crystal & system & functional & remark & ¹⁷O quadrupole coupling constant (C_Q) [MHz] & η (EFG) \\
\hline
amorphous InGaZnO4 & O atom (bonded to 1 In, 1 Ga and 1 Zn; 1.76 Å from the defect) at interstitial H (charge +1; as a hydroxyl; nearest metals Zn at 2.3 Å, Ga at 2.5 Å, Zn at 2.6 Å, Ga at 2.7 Å and Zn at 3.4 Å) & r²SCAN & such values missed their lab check; a learned potential made the glass & 4.01 & 0.42 \\